First-principles data

DFT (PBE) run on Al2 Ga1 N3 in Cmc21, In substituting for Ga (InGa), site fraction 1/4 finished: lattice constant a = 3.185 Å, b-axis length = 16.59 Å, unit cell dimension c = 5.138 Å, mean dopant–neighbour distance over the 4 closest atoms = 2.116 Å, ΔV/V (per-atom volumes) = 2.814 %
r2SCAN meta-GGA run on N3 Ta1 Ti1 W1 in P3m1, O substituting for N (ON) (next to 3 Ta and 3 W), site fraction 1/12 finished: lattice constant a = 2.896 Å, unit cell dimension c = 8.512 Å, mean dopant–neighbour distance over the 6 closest atoms = 2.240 Å, ΔV/V (per-atom volumes) = 0.367 %
DFT (PBE) run on Lu1 O7 Sc1 Si2 in C2, Ca substituting for Sc (CaSc), site fraction 1/4 finished: lattice constant a = 6.716 Å, b-axis length = 8.845 Å, unit cell dimension c = 4.761 Å, mean dopant–neighbour distance over the 6 closest atoms = 2.357 Å, ΔV/V (per-atom volumes) = 2.239 %
DFT (PBE) run on As1 Cd1 Pt5 in P4/mmm finished: lattice constant a = 4.024 Å, unit cell dimension c = 7.260 Å, theoretical density = 16.42 g/cm³, mean nearest-neighbor separation = 2.625 Å, mean nearest-neighbour (NN) distance of arsenic for a coordination number of 8 = 2.537 Å
DFT (PBEsol) run on corundum-type gallium sesquioxide, Cd substituting for Ga (CdGa), Cd doping level: 12.5% finished: lattice constant a = 5.077 Å, unit cell dimension c = 13.66 Å, mean dopant–neighbour distance over the 6 closest atoms = 2.224 Å, ΔV/V (per-atom volumes) = 4.414 %
DFT (PBEsol) run on cotunnite-type CaH2 in Pnma, Lu substituting for Ca, 1 in 8 finished: lattice constant a = 5.735 Å, b-axis length = 3.532 Å, unit cell dimension c = 6.638 Å, mean dopant–neighbour distance over the 9 closest atoms = 2.201 Å, ΔV/V (per-atom volumes) = -2.111 %
DFT (PBE) run on B2 rubidium iodide, S substituting for I (SI), site fraction 1/16 finished: lattice constant a = 4.463 Å, mean dopant–neighbour distance over the 8 closest atoms = 3.763 Å, ΔV/V (per-atom volumes) = -1.468 %
DFT-LDA run on Ag3 Cu3 Sn2 in Pmm2, at a (100) biaxial strain of -0.75%, indices referred to the ordered structure's axes finished: lattice constant a = 4.482 Å, b-axis length = 5.672 Å, unit cell dimension c = 4.853 Å
DFT (PBE) run on PdTe2 in P-3m1 finished: lattice constant a = 4.098 Å, unit cell dimension c = 5.228 Å, theoretical density = 7.897 g/cm³, mean nearest-neighbor separation = 2.735 Å, smallest interatomic separation = 2.735 Å [experiment: a = 4.037, c = 5.126 Å (Cd(OH)2 type, 293 K, X-ray powder diffraction), density 8.29 g/cm³ (CdI2 type, polycrystal)]
DFT (PBE) run on Ca1 O6 Pb1 Ta2 in I-42m, N substituting for O (NO) (2-fold site), N doping level: 8.33% finished: lattice constant a = 5.652 Å, unit cell dimension c = 8.222 Å, mean dopant–neighbour distance over the 2 closest atoms = 1.998 Å, ΔV/V (per-atom volumes) = -0.393 %
DFT (PBEsol) run on silver aluminium oxide (AgAlO2) in P63/mmc finished: lattice constant a = 2.883 Å, unit cell dimension c = 12.21 Å, theoretical density = 6.303 g/cm³, mean nearest-neighbor separation = 1.964 Å, smallest interatomic separation = 1.921 Å [experiment: a = 2.896, c = 12.219 Å (2H, single crystal, X-ray diffraction)]
PBE+D3(BJ) run on W3MoS6Se2 in Pm finished: lattice constant a = 5.518 Å, b-axis length = 3.188 Å, unit cell dimension c = 12.39 Å
r2SCAN meta-GGA run on Cd1 Hg1 S2 in R3m, As substituting for S (AsS) (next to 1 Cd and 3 Hg), site fraction 1/14 finished: lattice constant a = 4.182 Å, unit cell dimension c = 20.56 Å, mean dopant–neighbour distance over the 4 closest atoms = 2.562 Å, ΔV/V (per-atom volumes) = 0.595 %
DFT (PBEsol) run on Cd1 Te2 Zn1 in P3m1, Bi substituting for Cd (BiCd), site fraction 1/9 finished: lattice constant a = 4.423 Å, unit cell dimension c = 7.439 Å, mean dopant–neighbour distance over the 4 closest atoms = 3.015 Å, ΔV/V (per-atom volumes) = 1.622 %
rev-vdW-DF2 run on orthorhombic germanium(II) sulfide, Te substituting for S (TeS), site fraction 1/16 finished: lattice constant a = 10.70 Å, b-axis length = 3.706 Å, unit cell dimension c = 4.349 Å, mean dopant–neighbour distance over the 3 closest atoms = 2.753 Å, ΔV/V (per-atom volumes) = 2.789 %
r2SCAN meta-GGA run on Cd2 Se1 Te1 in P-4m2 finished: lattice constant a = 4.494 Å, unit cell dimension c = 6.326 Å